Simulation summary

The (100) face of Sn2SSe (space group Pmn2_1) (4.1-Å-thick slab) was studied in HSE06@PBE, where its IP equals 5.21 eV.
Bi2Cl5F (space group I4/mmm) was studied in r2SCAN meta-GGA, where its m_h* (harmonic average over directions) equals 0.137 m0.
Within DFT-LDA, the (11-20) face of CdPbSSe (space group R3m) (4.0-Å-thick slab) is found to have an EA of 3.71 eV.
In3La (space group Pm-3m) was studied in rSCAN, where its N(E) within ~0.4 eV of E_F equals 0.459 states/eV per atom.
Within DFT-LDA, In4AlGaAs6 (space group C222) (remark: doubtful: it includes the strain energy of another functional's geometry) is found to have a formation energy from the elements of -0.26 eV per atom.
Within DFT (PBE), aluminum at the germanium position in scheelite-type hafnium germanate (Al doping level: 25%) is found to have a length of lattice vector a of 4.894 Å, a c-axis lattice parameter of 10.55 Å, an avg. dopant–NN distance (4 neighbors) of 1.813 Å and a relative change in volume per atom of -0.217 %.
A neutral hydrogen interstitial defect in alumina (space group R-3) (O-rich environment, 40 atoms per supercell) was studied in DFT (PBE) (remark: doubtful: it includes the strain energy of another functional's geometry), where its E_f equals 4.72 eV.
Chlorine at the phosphorus position in In2TeP (space group R-3m) (1 of 7 replaced) was studied in DFT (PBE), where its substitution energy E_sub equals -1.18 eV.
Within PBE+D3, indium at the silicon position (6-fold site) in spinel silicon nitride (1 of 12 replaced) (remark: doubtful) is found to have a total spin moment m_s of the cell of 0.455 μ_B and a maximum spin magnetic moment on a single atom of 0.085 μ_B.
Within r²SCAN+D3(BJ), a neutral selenium antisite on the tellurium site (site 2 of 5) in Bi3SbSeTe5 (space group P1) (pure-element reservoirs, 30-atom supercell) (remark: doubtful: it includes the strain energy of another functional's geometry) is found to have an E_f of -0.30 eV.
Within DFT (PBE), the (11-20) face of O3-TiNaO2 (6.0-Å-thick slab) is found to have a mean distance to the closest neighbouring atom of 2.042 Å, a slab thickness d between the centres of the outermost atoms of 5.045 Å and a smallest interatomic separation of 1.911 Å.
Within DFT (PBEsol), SrBa (space group Pm-3m) is found to have a N(E) within ~0.4 eV of E_F of 1.452 states/eV per atom, a G_VRH of 6.09 GPa, a Hill Young's modulus E_H of 15.30 GPa, an alloy formation energy referenced to the Im-3m phases of barium and strontium of 1.737 meV/atom and a ν_H of 0.257.
Within DFT-LDA, tungsten at the tantalum position (site 2 of 2) in Ta2YLaO8 (space group P2) (1 of 4 replaced) is found to have a length of lattice vector a of 5.168 Å, a lattice parameter b of 5.512 Å, a c-axis lattice parameter of 5.318 Å, an avg. dopant–NN distance (6 neighbors) of 1.996 Å and a relative change in volume per atom of -0.125 %.
A neutral missing nitrogen atom in inverse perovskite AlSc3N (40 atoms/cell) was studied in rVV10, where its N(E) within ~0.4 eV of E_F equals 0.538 states/eV per atom.
Pb2TeSe (space group P4/mmm) was studied in r2SCAN meta-GGA (remark: doubtful: it includes the strain energy of another functional's geometry), where its ΔH_mix relative to PbSe (Fm-3m) and PbTe (Fm-3m) equals 36.56 meV/atom.
As substituting for Si in Ge3Si (space group R3m) (1 in 7) was studied in DFT (PBEsol) (remark: doubtful), where its substitution energy E_sub equals 0.51 eV.